DFT results

Tl5PaS6 (C2/m, monoclinic)
functional: r2SCAN+rVV10
hyperbolic spectral bandwidth Δ(ħω): 0.20 eV
mean imaginary part of the interband dielectric function from 800 to 2500 nm: 3.9

NiAl14 (P4_2/mnm, tetragonal)
functional: r²SCAN
hyperbolic spectral bandwidth Δ(ħω): 0.00 eV
mean imaginary part of the interband dielectric function from 800 to 2500 nm: 137

La2YPd2AgIn3 (Amm2, orthorhombic)
functional: r²SCAN
hyperbolic spectral bandwidth Δ(ħω): 0.00 eV
mean imaginary part of the interband dielectric function from 800 to 2500 nm: 31

La3Mg4Cu4 (Immm, orthorhombic)
functional: r²SCAN
hyperbolic spectral bandwidth Δ(ħω): 0.00 eV
mean imaginary part of the interband dielectric function from 800 to 2500 nm: 46